Calculated properties

Task: estimate the DFT-PBEsol result for Cr3GaC2 (space group P63/mmc) (+1% uniaxial strain along [11-20], other dimensions held).
Answer: net magnetic moment 0.2 μB per atom

Task: estimate the DFT-r2SCAN result for Ba₂Au₃In₄Ga (space group P-4m2, #115) (biaxially strained by -0.5% in the (100) plane) (remark: doubtful).
Answer: energy relative to the unstrained cell 0.474 meV/atom

Task: estimate the DFT-r2SCAN result for Sr₂Ca₄SeTe₅ (space group C2/m, #12) ([010] axis strained uniaxially by +1%) (remark: doubtful).
Answer: mean electron effective mass 0.37 electron masses

Q: What does DFT-r2SCAN give for CsSrCaO₆I (space group R3, #146) (remark: doubtful)?
A: The hole mass (harmonic mean over directions) is 3.554 m_e.